{"formula": "Ba2SrInO", "sg": "P4/mmm", "xc": "r2SCAN+rVV10", "states at the Fermi level per eV per atom of its element (Ba 5d)": 0.33, "states at the Fermi level per eV per atom of its element (Sr 4d)": 0.25, "states at the Fermi level per eV per atom of its element (In 5s)": 0.010, "states at the Fermi level per eV per atom of its element (In 5p)": 0.77, "states at the Fermi level per eV per atom of its element (O 2p)": 0.003}
{"formula": "MgS4Sc3", "sg": "I4/mmm", "xc": "r²SCAN", "reflectance (450 nm) [%]": 4, "reflectance (550 nm) [%]": 47, "reflectance (633 nm) [%]": 67, "reflectance (650 nm) [%]": 70}